- Na2SrSiSe4 (space group I-42m): r2SCAN meta-GGA harmonic mean of the directional hole effective masses 1.000 m₀
- CuPd2Pt3 (space group P-3m1): vdW-DF3-opt2 V/N 14.6 A^3/atom